Computed values

We ran LDA on a two-dimensional crystal of 1T-vanadium(IV) sulfide (layer count 1) and found that its calculated band gap is 0.00 eV. When CdCaS2O8 in Amm2 is calculated with GGA-PBEsol, the calculated band gap is 3.49 eV.